Simulation summary

monoclinic bismuth chromium chloride BiCrCl6 in C2, lattice parameters set to BiCrBr6 values | rVV10 | electron effective mass m* 2.46 m0
triclinic C18H18Cl2N2O2 in P-1 | r2SCAN+rVV10 (remark: doubtful) | electron effective mass m* 3.38 m0
monoclinic ordered InP0.6As0.4 in C2 | SG4 (remark: doubtful: the gap is so narrow that the bands may be inverted) | electron effective mass m* 0.02 m0
monoclinic ordered Cs0.5Rb0.5NaCdO2 in C2, (001) in-plane biaxial strain of +2.4% | r2SCAN | electron effective mass m* 0.34 m0
tetragonal potassium gold phosphide KAu2P in I-42d, (001) in-plane biaxial strain of +0.75% | MGGAC | electron effective mass m* 0.21 m0
rhombohedral ordered Mg0.5Hg0.25Zn0.25Se in R3m | PBEsol | electron effective mass m* 0.08 m0
Ca2VO4 in Pbam, spins ferromagnetic | r2SCAN (remark: doubtful) | electron effective mass m* 4.51 m0
tetragonal chromium hafnium fluoride CrHfF6 in I4/mmm | PBEsol (remark: doubtful) | electron effective mass m* 1.40 m0
BaZn2As2 in P-3m1, -2% biaxial strain in the (0001) plane | PBEsol (remark: doubtful: the gap is so narrow that the bands may be inverted) | electron effective mass m* 0.27 m0
trigonal silver tin gallium fluoride AgSnGaF6 in P3 | r2SCAN+rVV10 (remark: doubtful) | electron effective mass m* 0.82 m0
rhombohedral Zn7S5SeTe in R3m | r2SCAN | electron effective mass m* 0.18 m0
rhombohedral Cd6S5Te in R3, uniaxially strained by -0.5% along [1-100] | r2SCAN | electron effective mass m* 0.14 m0